formula & case & theory & remark & local s spin magnetization inside the PAW sphere [electrons] \\
\hline
amorphous InGaZnO4 & H atom (neighbours Zn at 1.73 Å (which has 4 O); nearest O at 2.42 and 2.46 Å) with the most spin in its sphere at interstitial H (charge 0; as H on metal; nearest metals Zn at 1.7 Å, Zn at 2.7 Å, Zn at 2.8 Å, Ga at 2.9 Å and Zn at 3.0 Å) & r2SCAN & a learned potential made the glass; this form is never the stable one in HSE06 & 0.270 \\